First-principles data

Within DFT (r2SCAN), Pd6BiAs2 (space group P-62m) is found to have a cell volume per atom of 16.7 Å^3/atom.